First-principles data

r2SCAN+D3(BJ) predicts that tin monotelluride in Cmcm has a D(E) averaged from about 0.2 eV below to about 0.2 eV above E_F of 0.141 states/eV per atom. rev-vdW-DF2+SOC predicts that MnVTa in Imma has a D(E) averaged from about 0.2 eV below to about 0.2 eV above E_F of 1.047 states/eV per atom. optB88-vdW predicts that LaTaAs2 in R-3m has a D(E) averaged from about 0.2 eV below to about 0.2 eV above E_F of 0.434 states/eV per atom and an average electron speed at the Fermi level of 3.915 10⁵ m/s. OFR2 gives CuInSb in P3m1 a D(E) averaged from about 0.2 eV below to about 0.2 eV above E_F of 0.415 states/eV per atom and an average electron speed at the Fermi level of 10.53 10⁵ m/s.